Simulation summary

## bare anatase TiO2(101), Cl atom (in Cl3Si; bonded to Si) of reacted SiCl4 (split into Cl3Si (on O and Ti) and Cl (on Ti)), coverage 0.86 per nm²
r2SCAN on r2SCAN+rVV10 geometries results
remark: other products may be lower
Bader effective charge of chlorine in the ground state: -0.71 e
Bader atomic charge q(Cl) in the core-hole final state, hole charge counted: 0.05 e
core-hole-induced increase in the adsorbate's Bader electron count (overestimates CT): 0.21

## clean Cu(100), ordered monolayer of the alcohol C4H10O (R-OH → RO* + ½ H2, R = butyl)
BEEF-vdW on rev-vdW-DF2 geometries results
remark: this kind of calculation missed its lab check
packing density with the lowest energy per molecule among 3.94, 4.51 and 5.26: 4.51 molecules/nm²

## aqueous reaction of water with the WO₃ model cluster WO₂(OH)-OWO₂OH that breaks the W–O bond, pure-water hydrolysis, 2 explicit water molecules added
PBE0-D3(BJ)/SMD//B3LYP-D4 results
remark: this method missed its lab check; the change with temperature is unreliable; rough, as its top isn't a saddle; the metal has fewer neighbors than in many solids, so may react far more easily than its film; the metal may hold too few waters; ωB97M-V's barriers on metals are below measured ones; forms with a further bridge, which can be much lower, were left out
log10 of the Eyring rate constant per bond (s⁻¹) in pure water at 80 °C: 9.2
log10 of the Eyring rate constant per bond (s⁻¹) in pure water at 160 °C: 9.6

## VN (P6̄m2), vacancy-mediated migration of osmium, V-site substitutional–vacancy pair, vacancy also on the V site
r²SCAN results
remark: not checked against measurements; activation energies built on it missed their lab check
energy barrier for migration parallel to [001]: 3.00 eV
upper bound on the migration barrier for three-dimensional diffusion: 4.13 eV
energy of the highest solute–vacancy exchange transition state above the lowest-energy solute–vacancy pair: 2.31 eV

## Li transport along the coincidence interface of Rh(111) with α-Al₂O₃(0001), Al-terminated, 3:1 supercell match, relative rotation 30°, with the strain (-2.2% and -2.2%) applied to Al₂O₃
GGA-PBEsol results
remark: the same calculation in r2SCAN missed its lab check; an idealized interface; the cell's two interfaces act on each other across the thin layer
activation energy Q for diffusion parallel to [1̄01], incl. any defect formation: 1.15 eV
activation energy Q for diffusion parallel to [12̄1], incl. any defect formation: 1.15 eV
activation energy in the easiest direction minus the bulk value: -2.64 eV
lowest grain-boundary diffusion activation energy relative to bulk, including the segregation energy: -3.44 eV

## Si(100)-(2×1)-H with singly H-terminated dimer atoms, reaction Si-H* + Cu(hfac)2 → Si-Cu(hfac)* + Hhfac (ligand exchange on a hydrogen-ended surface), 1.18 nm² simulation cell
rev-vdW-DF2//r2SCAN+rVV10 results
remark: not checked against measurements
overall barrier height, largest energy difference between any state and a later, higher one, counting desorption: 1.00 eV

## amorphous Ga-Zn-O with Ga:Zn = 5:1, O atom (bonded to 3 Ga; 2.78 Å from the defect) at an O vacancy (charge +2; the missing O was bonded to 3 Ga; nearest metals Ga at 2.2 Å, Ga at 2.5 Å, Ga at 2.6 Å, Ga at 3.1 Å and Zn at 3.1 Å)
HSE06 on r2SCAN geometries results
remark: such values missed their lab check; a learned potential made the glass
NQCC C_Q for ¹⁷O: 4.45 MHz

## initially bare amorphous InGaZnO4, after adsorbing 7.7 HBr per nm², removal of one surface atom as InBr3(g), 1.16 nm² cell
RPBE//r2SCAN+rVV10 results
remark: not checked against measurements; a rebuilt layer, which a real surface needn't reach; an upper bound; one patch of a glass that a learned potential made
ΔE_rem (minimum over sites found, any ligands supplied by the surface): 0.31 eV

## HfS2 (P-3m1) with P on 5.56% of the S sites (1.7×10²¹ cm⁻³), neutral dopants periodically arranged in the layered bulk, cell fixed to the undoped r2SCAN+rVV10 one, spin-orbit interaction omitted
LAK on r2SCAN+rVV10 geometries results
remark: the same calculation in HSE06 missed its lab check
optical effective mass of the undoped host at the same hole concentration in the rigid-band approximation: 0.929 m₀
unscreened plasma energy of the undoped host in the rigid-band approximation at the same hole concentration: 1.57 eV

## aqueous Si(CH₃)₂(NH₂)-NHSiH₃ + H₃PO₄ + H₃O⁺ reaction (Si–N cleavage, SiCN cluster model), microsolvated by 3 additional H2O, c(preassociated etchant) = 1 mol/L, competing associative path, not the lowest path found
ωB97M-V/C-PCM//B3LYP-D4 results
remark: this method missed its lab check; rough, as a constrained structure stands in for a saddle; ωB97M-V's Si-N barriers are far below those from measured etch rates
Gibbs energy of activation at 25 °C taken as the largest increase from the reactants or any preceding minimum: 47.4 kJ mol⁻¹

## N(CH₃)₂ ligand loss, Mo((CH₃)₃CN)2(N(CH₃)₂)2(ads) → Mo((CH₃)₃CN)2(N(CH₃)₂)(ads) + N(CH₃)₂(ads), on Mo(110) with 24.0 B atoms/nm² preadsorbed, periodic surface cell of 1.75 square nanometres
RPBE//rev-vdW-DF2 results
remark: the search may have missed a lower arrangement of the layer
Ea from the adsorbed reactant: 0.29 eV
ETS relative to the gas-phase reactant: -0.33 eV
change in transition-state energy from the clean surface, with both energies relative to the gas: -0.53 eV

## B3 AlP, bismuth on the aluminum site
G0W0@r2SCAN + r2SCAN relaxation energies results
remark: spin-orbit coupling matters here, and is left out; not converged with the cell's size; not checked against measurements
(2+/+) defect level above the top of the valence band: 0.81 eV
(+/0) defect level above the top of the valence band: 1.50 eV